Calculated properties

When the (100) surface plane of tetragonal PdAu4Ag3 (I4/mmm, tetragonal) (6.1 Å thick film) is calculated with vdW-DF-cx (remark: doubtful: it includes the strain energy of another functional's geometry), the E_surf is 1.5 J/m². We ran PBEsol on a neutral As vacancy (VAs) (site 2 of 2) in monoclinic Ga6P3As2Sb (Pm, monoclinic) (24-site supercell) (remark: doubtful) and found that its net spin magnetization integrated over the cell is 0.439 μ_B and its largest local magnetic moment (spin contribution) is 0.036 μ_B. We ran WC on Ag substituting for Pd in B2 MnPd (Pm-3m) (1 in 16) and found that its mean density of states in a window of roughly ±0.4 eV centred on EF is 0.638 states/eV per atom, its net spin magnetization integrated over the cell is 0.000 μ_B and its largest local magnetic moment (spin contribution) is 4.014 μ_B. When a neutral In vacancy (VIn) (site 7 of 8) in monoclinic In8P3AsSb4 (Pm, monoclinic) (32-site supercell) is calculated with r²SCAN, the average outward displacement of the defect's nearest neighbors is -0.130 Å and the maximum displacement of a host atom from its unrelaxed position is 0.463 Å. We ran HSE06 on the (100) surface of KBiO2 (C2/c) (12.8 Å film) and found that its calculated Eg (direct) is 3.018 eV. When the (100) surface plane of monoclinic Sc3Zn7Ga2 (C2/m, monoclinic) (12.7 Å thick film) is calculated with PBEsol, the work function φ is 3.9 eV. We ran r²SCAN+D3(BJ) on a neutral Cu antisite on the Au site (CuAu) in monoclinic Au4Cu3In (C2/m, monoclinic) (32-site supercell) and found that its mean density of states in a window of roughly ±0.4 eV centred on EF is 0.285 states/eV per atom. We ran PBEsol on a (11-20) surface slab of AlB2 (approx. thickness 8 Å, Zr instead of the outermost Al) and found that its work function φ is 3.9 eV. We ran r²SCAN on the (110) surface plane of cubic Nb2CrMn (Fm-3m, cubic) (4.3 Å thick film) and found that its mean nearest-neighbour (NN) spacing is 2.628 Å, its film thickness measured between the outermost atomic centers is 2.459 Å and its minimum atomic pair distance r_min is 2.620 Å. We ran HSE06 on trigonal Sc2AgAuAl2 (P3, trigonal) and found that its mean density of states in a window of roughly ±0.4 eV centred on EF is 0.235 states/eV per atom. When the (110) surface of Ra2PbTeO6 (Fm-3m) (6.2 Å film) is calculated with HSE06, the E_surf is 0.5 J/m². When a neutral P vacancy (site 4 of 4) in Ga6P4AsSb (Pm) (24-atom cell, from the pure elements) is calculated with r²SCAN, the E_form is 3.4 eV. When a neutral Ba vacancy (VBa) in rhombohedral Ba2AgO6I (R-3, rhombohedral) (40-atom supercell, referenced to the pure elements) is calculated with PBEsol, the E_form is 8.3 eV. We ran PBEsol on the (100) surface plane of tetragonal Sc2ZrAl5 (I4/mmm, tetragonal) (6.1 Å thick film) and found that its mean density of states in a window of roughly ±0.2 eV centred on EF is 0.761 states/eV per atom. When the (111) surface of Hf6Al2N (Fm-3m) (5.0 Å film) is calculated with HSE06, the mean density of states in a window of roughly ±0.2 eV centred on EF is 0.893 states/eV per atom. We ran optB88-vdW on monoclinic B4P2AsSb (Cm, monoclinic) and found that its calculated Eg (direct) is 1.169 eV. When a neutral Re vacancy (VRe) (site 2 of 2) in monoclinic Mo3Re2S10 (Cm, monoclinic) (30-site supercell) is calculated with rVV10 (remark: doubtful: the average over energy may be far from the value at the Fermi level itself, and can even change the other way), the mean density of states in a window of roughly ±0.4 eV centred on EF is 0.329 states/eV per atom. We ran mBJ on Hf substituting for Ga (HfGa) in α-GaN (substitution level 1/18) and found that its reflectance (589 nm) is 8.542 %, its 589 nm refractive index is 1.824, its optical constant k at λ = 589 nm is 0.044 and its 193 nm refractive index is 2.942. We ran r²SCAN+D3(BJ) on As substituting for Se (AsSe) (next to 3 Cd and 1 Mg) in rhombohedral MgCd5S2Se4 (R3, rhombohedral) (substitution level 1/8) (remark: doubtful: it includes the strain energy of another functional's geometry) and found that its substitution energy E_sub is 2.5 eV. We ran rVV10 on monoclinic AsOF (Cc, monoclinic) and found that its calculated max. energy gap near EF is 3.834 eV and its calculated E_LUMO − E_HOMO is 3.834 eV. We ran MACE-MPA-0 (machine-learned potential) on Bi substituting for Te (BiTe) (next to 1 Cd, 1 Pb and 4 Sn) in tetragonal Pb2CdSnTe4 (P4mm, tetragonal) (substitution level 1/16) and found that its substitution energy E_sub is 0.9 eV. When Au substituting for Pd (AuPd) (next to 8 Pd and 4 Pt) in tetragonal Pt2Pd3 (I4/mmm, tetragonal) (substitution level 1/15) is calculated with r²SCAN+SOC (remark: doubtful: it includes the strain energy of another functional's geometry), the substitution energy E_sub is 0.0 eV. We ran GW (G₀W₀@r²SCAN) on N substituting for O (NO) (next to 1 Ge, 1 Hf and 1 Si) in orthorhombic HfGeSi2O8 (Cmm2, orthorhombic) (substitution level 1/16) and found that its calculated max. energy gap near EF is 2.574 eV and its calculated E_LUMO − E_HOMO is 2.574 eV. We ran PBEsol on a neutral Ga vacancy (VGa) in tetragonal ZrIn2Ga (I4/mmm, tetragonal) (36-site supercell) and found that its mean density of states in a window of roughly ±0.4 eV centred on EF is 0.421 states/eV per atom.